Q: What does MACE-MPA-0 (machine-learned potential) give for SrMgAg5 in I-4m2?
A: The C<sub>44</sub> is 16.25 GPa, the Poisson's ratio ν<sub>H</sub> in the Hill approximation is 0.317, the aggregate compressional wave velocity V<sub>P</sub> is 3.367 km/s, the polycrystalline transverse sound velocity is 1.744 km/s and the Debye characteristic temperature from elastic data is 209.0 K.

Task: estimate the SevenNet-0 (machine-learned potential) result for Zr4AuAs in P4/mcc.
Answer: C<sub>44</sub> 9.25 GPa, Poisson's ratio ν<sub>H</sub> in the Hill approximation 0.452, aggregate compressional wave velocity V<sub>P</sub> 3.063 km/s, polycrystalline transverse sound velocity 0.911 km/s and Debye characteristic temperature from elastic data 112.5 K

Task: estimate the PET-OMat-S (machine-learned potential) result for TiCo2Ni3Al4 in P4mm.
Answer: C<sub>44</sub> 106.5 GPa and Poisson's ratio ν<sub>H</sub> in the Hill approximation 0.316

Task: estimate the PBEsol result for TaNO in I4<sub>1</sub>md, tetragonal.
Answer: C<sub>44</sub> 48.09 GPa, Poisson's ratio ν<sub>H</sub> in the Hill approximation 0.351, aggregate compressional wave velocity V<sub>P</sub> 5.897 km/s, polycrystalline transverse sound velocity 2.827 km/s and Debye characteristic temperature from elastic data 402.1 K

Q: What does MACE-MPA-0 (machine-learned potential) give for Ta2Co3Au2 in R-3m?
A: The C<sub>44</sub> is 50.87 GPa, the Poisson's ratio ν<sub>H</sub> in the Hill approximation is 0.346, the aggregate compressional wave velocity V<sub>P</sub> is 3.998 km/s, the polycrystalline transverse sound velocity is 1.940 km/s and the Debye characteristic temperature from elastic data is 261.8 K.

Task: estimate the PBEsol result for CaRu<sub>4</sub>Ge<sub>6</sub> in I-42m, tetragonal.
Answer: C<sub>44</sub> 76.63 GPa, Poisson's ratio ν<sub>H</sub> in the Hill approximation 0.308, aggregate compressional wave velocity V<sub>P</sub> 5.505 km/s, polycrystalline transverse sound velocity 2.901 km/s and Debye characteristic temperature from elastic data 373.7 K

Task: estimate the PET-OMat-S (machine-learned potential) result for Hf2Au2In in P42/mnm.
Answer: C<sub>44</sub> 64.63 GPa, Poisson's ratio ν<sub>H</sub> in the Hill approximation 0.316, aggregate compressional wave velocity V<sub>P</sub> 3.762 km/s, polycrystalline transverse sound velocity 1.950 km/s and Debye characteristic temperature from elastic data 238.5 K

Task: estimate the MEAM (force field) result for FeCo4Ni3 in R3m.
Answer: C<sub>44</sub> 76.30 GPa, Poisson's ratio ν<sub>H</sub> in the Hill approximation 0.320, aggregate compressional wave velocity V<sub>P</sub> 6.104 km/s, polycrystalline transverse sound velocity 3.140 km/s and Debye characteristic temperature from elastic data 469.1 K

Q: What does PET-OMAD-S (machine-learned potential) give for BaCaZn in I4mm?
A: The C<sub>44</sub> is 12.81 GPa, the Poisson's ratio ν<sub>H</sub> in the Hill approximation is 0.217, the aggregate compressional wave velocity V<sub>P</sub> is 3.060 km/s, the polycrystalline transverse sound velocity is 1.839 km/s and the Debye characteristic temperature from elastic data is 186.4 K.

Q: What does SevenNet-l3i5 (machine-learned potential) give for MgNi<sub>4</sub>Ga<sub>3</sub> in R-3m, rhombohedral?
A: The C<sub>44</sub> is 15.29 GPa, the Poisson's ratio ν<sub>H</sub> in the Hill approximation is 0.437, the aggregate compressional wave velocity V<sub>P</sub> is 4.588 km/s, the polycrystalline transverse sound velocity is 1.539 km/s and the Debye characteristic temperature from elastic data is 223.6 K.

Task: estimate the SevenNet-l3i5 (machine-learned potential) result for rutile TiO2 in P42/mnm.
Answer: C<sub>44</sub> 101.4 GPa, Poisson's ratio ν<sub>H</sub> in the Hill approximation 0.299, aggregate compressional wave velocity V<sub>P</sub> 9.206 km/s, polycrystalline transverse sound velocity 4.928 km/s and Debye characteristic temperature from elastic data 743.6 K
As measured, TiO2 (P42/mnm) has a C44 of 124.4 GPa (rutile, single crystal, 298 K, adiabatic), a Poisson's ratio of 0.28 (296 K, purity 99.6%, sample density 4.01 g/cm3), a longitudinal speed of sound of 9.2 km/s (rutile, single crystal, 298 K, Hill average from single-crystal constants, Brillouin scattering), a transverse speed of sound of 5.15 km/s (rutile, polycrystal) and a Debye temperature of 758 K (rutile).

Task: estimate the PET-OMat-S (machine-learned potential) result for Pd<sub>2</sub>SnSe<sub>3</sub> in P-3m1, trigonal.
Answer: C<sub>44</sub> 31.68 GPa, Poisson's ratio ν<sub>H</sub> in the Hill approximation 0.347, aggregate compressional wave velocity V<sub>P</sub> 3.281 km/s, polycrystalline transverse sound velocity 1.590 km/s and Debye characteristic temperature from elastic data 190.0 K

Q: What does PET-MAD-S 1.6 (machine-learned potential) give for LaRhAsF in P4/nmm, tetragonal?
A: The C<sub>44</sub> is 56.43 GPa, the Poisson's ratio ν<sub>H</sub> in the Hill approximation is 0.316, the aggregate compressional wave velocity V<sub>P</sub> is 4.481 km/s, the polycrystalline transverse sound velocity is 2.324 km/s and the Debye characteristic temperature from elastic data is 297.3 K.

Task: estimate the MACE-MPA-0 (machine-learned potential) result for Zr<sub>3</sub>Ti<sub>2</sub>Ir<sub>3</sub> in P6<sub>3</sub>/mcm, hexagonal.
Answer: C<sub>44</sub> 48.62 GPa and Poisson's ratio ν<sub>H</sub> in the Hill approximation 0.346

Task: estimate the r²SCAN result for NaAgC<sub>2</sub> in P4/mmm, tetragonal.
Answer: C<sub>44</sub> 3.33 GPa and Poisson's ratio ν<sub>H</sub> in the Hill approximation 0.292

Task: estimate the PET-OMat-S (machine-learned potential) result for SrCu2SiS4 in I-42m.
Answer: C<sub>44</sub> 27.25 GPa, Poisson's ratio ν<sub>H</sub> in the Hill approximation 0.346, aggregate compressional wave velocity V<sub>P</sub> 4.638 km/s, polycrystalline transverse sound velocity 2.248 km/s and Debye characteristic temperature from elastic data 276.8 K

Q: What does PET-OMAD-S (machine-learned potential) give for VMo<sub>4</sub>Ir<sub>5</sub> in P4/mmm, tetragonal?
A: The C<sub>44</sub> is 187.9 GPa, the Poisson's ratio ν<sub>H</sub> in the Hill approximation is 0.277, the aggregate compressional wave velocity V<sub>P</sub> is 5.624 km/s, the polycrystalline transverse sound velocity is 3.124 km/s and the Debye characteristic temperature from elastic data is 426.6 K.

Q: What does PET-OMAD-S (machine-learned potential) give for Ti<sub>2</sub>InAl in P4/mmm, tetragonal?
A: The C<sub>44</sub> is 86.14 GPa, the Poisson's ratio ν<sub>H</sub> in the Hill approximation is 0.282, the aggregate compressional wave velocity V<sub>P</sub> is 5.611 km/s, the polycrystalline transverse sound velocity is 3.090 km/s and the Debye characteristic temperature from elastic data is 397.9 K.

Task: estimate the PET-OMat-S (machine-learned potential) result for PtPd2Au in C2/m.
Answer: C<sub>44</sub> 35.53 GPa, Poisson's ratio ν<sub>H</sub> in the Hill approximation 0.392, aggregate compressional wave velocity V<sub>P</sub> 3.815 km/s, polycrystalline transverse sound velocity 1.608 km/s and Debye characteristic temperature from elastic data 215.0 K

Q: What does PET-OMat-S (machine-learned potential) give for Hf<sub>4</sub>NiGe in I422, tetragonal?
A: The C<sub>44</sub> is 48.01 GPa, the Poisson's ratio ν<sub>H</sub> in the Hill approximation is 0.361, the aggregate compressional wave velocity V<sub>P</sub> is 3.660 km/s, the polycrystalline transverse sound velocity is 1.709 km/s and the Debye characteristic temperature from elastic data is 215.2 K.

Q: What does SevenNet-0 (machine-learned potential) give for NaLiTa<sub>2</sub>S<sub>4</sub> in P-3m1, trigonal?
A: The C<sub>44</sub> is 30.67 GPa, the Poisson's ratio ν<sub>H</sub> in the Hill approximation is 0.298, the aggregate compressional wave velocity V<sub>P</sub> is 4.483 km/s, the polycrystalline transverse sound velocity is 2.404 km/s and the Debye characteristic temperature from elastic data is 310.7 K.

Task: estimate the SevenNet-l3i5 (machine-learned potential) result for MnIr<sub>4</sub> in I4/m, tetragonal (remark: not the ground state).
Answer: C<sub>44</sub> 189.8 GPa, Poisson's ratio ν<sub>H</sub> in the Hill approximation 0.323, aggregate compressional wave velocity V<sub>P</sub> 4.908 km/s, polycrystalline transverse sound velocity 2.509 km/s and Debye characteristic temperature from elastic data 347.6 K

Task: estimate the r²SCAN result for Mo3Co in Pm-3n.
Answer: C<sub>44</sub> 86.79 GPa, largest atomic spin magnetic moment 1.663 Bohr magnetons, Poisson's ratio ν<sub>H</sub> in the Hill approximation 0.308, aggregate compressional wave velocity V<sub>P</sub> 6.374 km/s, polycrystalline transverse sound velocity 3.360 km/s and Debye characteristic temperature from elastic data 458.6 K

Task: estimate the PET-OMat-S (machine-learned potential) result for Hf<sub>8</sub>Sn in I4/mmm, tetragonal.
Answer: C<sub>44</sub> 67.88 GPa, Poisson's ratio ν<sub>H</sub> in the Hill approximation 0.294, aggregate compressional wave velocity V<sub>P</sub> 3.600 km/s, polycrystalline transverse sound velocity 1.943 km/s and Debye characteristic temperature from elastic data 229.5 K